DFT results

When CoNiAg2Cu4 (P4/nmm, tetragonal) (2 + 2 superlattice) is calculated with PBEsol, the enthalpy of formation is 0.22 eV atom⁻¹.
When In3GaTe2SeS (P3m1, trigonal) (2 + 2 superlattice) is calculated with r2SCAN+D3(BJ), the enthalpy of formation is -0.50 eV atom⁻¹.
When BaSrO4 (Pmmn, orthorhombic) (2 + 2 superlattice) is calculated with PBE, the enthalpy of formation is -1.87 eV atom⁻¹.
When Mg3In3Si2 (Pm) is calculated with PET-MAD-S 1.6 (machine-learned potential), the enthalpy of formation is 0.09 eV atom⁻¹.
We ran PBEsol on InAl2As2Bi (P3m1, trigonal) and found that its enthalpy of formation is -0.13 eV atom⁻¹.
When FeTeS (Pmn21, orthorhombic) is calculated with PBE (remark: doubtful: it includes the strain energy of another functional's geometry), the enthalpy of formation is -0.27 eV atom⁻¹.
We ran AM05 on layered perovskite Li2SrTa2O7 (I4/mmm, tetragonal) and found that its enthalpy of formation is -2.86 eV atom⁻¹.
We ran PBEsol on Pb3CdSe4 (C2/m, monoclinic) and found that its enthalpy of formation is -0.51 eV atom⁻¹.
Experimentally, LaAlO3 (perovskite, R-3c) has a formation enthalpy of -1801.6 kJ/mol (298 K). We ran PBEsol on cubic lanthanum aluminum oxide (Pm-3m, cubic) and found that its enthalpy of formation is -3.45 eV atom⁻¹.
We ran LDA on HfTiC2 (P-6m2, hexagonal) and found that its enthalpy of formation is -0.82 eV atom⁻¹.
When Cd4TeSSe2 (P3m1, trigonal) (1 + 1 superlattice) is calculated with PET-OMat-S (machine-learned potential), the enthalpy of formation is -0.57 eV atom⁻¹.
When SrPd2Ge2 (I4/mmm, tetragonal) is calculated with r2SCAN, the enthalpy of formation is -0.74 eV atom⁻¹.
When Cs2V2I3Br3 (P-3m1, trigonal) (2 + 2 superlattice) is calculated with PET-OMat-S+D3(BJ) (machine-learned potential) (remark: not the ground state), the enthalpy of formation is -1.32 eV atom⁻¹.
We ran optB88-vdW on Ru2ZnSn (P4/mmm, tetragonal) and found that its enthalpy of formation is 0.21 eV atom⁻¹.
We ran WC on Ba2AsPBr2 (Pc, monoclinic) (4 + 4 superlattice) (remark: doubtful: it includes the strain energy of another functional's geometry) and found that its enthalpy of formation is -1.14 eV atom⁻¹.
When a two-dimensional (2D) nanosheet of Ta2SiS2 is calculated with MACE-MPA-0 (machine-learned potential) (remark: doubtful: it includes the strain energy of another functional's geometry), the enthalpy of formation is -0.63 eV atom⁻¹.
We ran PET-MAD-S 1.6 (machine-learned potential) on Cs2Sn2IBrCl4 (P4/mmm, tetragonal) (1 + 1 superlattice) and found that its enthalpy of formation is -1.54 eV atom⁻¹.
When NbMo3 (P4/mmm, tetragonal) is calculated with PET-OMAD-S (machine-learned potential), the enthalpy of formation is -0.07 eV atom⁻¹.
We ran r2SCAN on CdMg3Se4 (Cm) and found that its enthalpy of formation is -1.29 eV atom⁻¹.
We ran LDA on PbSnSeTe (P4/mmm, tetragonal) and found that its enthalpy of formation is -0.35 eV atom⁻¹.
We ran PBEsol on Sn2TeSe (P4/mmm, tetragonal) and found that its enthalpy of formation is -0.38 eV atom⁻¹.
We ran r2SCAN on Ta2HfNbV2C4 (Pm, monoclinic) (1 + 1 superlattice) and found that its enthalpy of formation is -0.67 eV atom⁻¹.
We ran PET-MAD-S 1.6+D3(BJ) (machine-learned potential) on Ge2S3Se (P3m1, trigonal) and found that its enthalpy of formation is -0.32 eV atom⁻¹.
When LuYO3 (P3m1, trigonal) is calculated with MACE-MPA-0 (machine-learned potential), the enthalpy of formation is -3.70 eV atom⁻¹.
When LaGe2 (lanthanum digermanide) (P6/mmm, hexagonal) is calculated with PET-OMAD-S (machine-learned potential), the enthalpy of formation is -0.67 eV atom⁻¹.
When TaVNb2N4 (Pmm2, orthorhombic) (2 + 2 superlattice) is calculated with AM05, the enthalpy of formation is -1.46 eV atom⁻¹.
We ran MACE-MPA-0 (machine-learned potential) on PdNiSi2 (Pmn21, orthorhombic) and found that its enthalpy of formation is -0.49 eV atom⁻¹.
When SnPbSi2CGe3 (Pm, monoclinic) (2 + 2 superlattice) is calculated with r2SCAN, the enthalpy of formation is 0.31 eV atom⁻¹.
When TiPt2NiSi4 (Pm, monoclinic) is calculated with rSCAN (remark: doubtful: it includes the strain energy of another functional's geometry), the enthalpy of formation is -0.54 eV atom⁻¹.
When Zn4Se2TeS (Pm, monoclinic) (1 + 1 superlattice) is calculated with SevenNet-l3i5 (machine-learned potential), the enthalpy of formation is -0.64 eV atom⁻¹.
When Pd2CoNiGe2Si2 (Pm, monoclinic) (2 + 2 superlattice) is calculated with PBE (remark: doubtful: it includes the strain energy of another functional's geometry), the enthalpy of formation is -0.37 eV atom⁻¹.
We ran MACE-MPA-0 (machine-learned potential) on Pd2Fe2CoPtNi2 (Pmmm, orthorhombic) (2 + 2 superlattice) and found that its enthalpy of formation is -0.08 eV atom⁻¹.